{"formula": "HgZnS2", "sg": "P3m1", "xc": "PBE+D3(BJ)", "volume per atom [Å^3/atom]": 22.8}
{"formula": "Rb4Sb3Br3", "sg": "Cm", "xc": "PET-OMAD-S (machine-learned potential)", "remark": "without LO-TO splitting", "highest Γ-point phonon frequency [cm-1]": 210}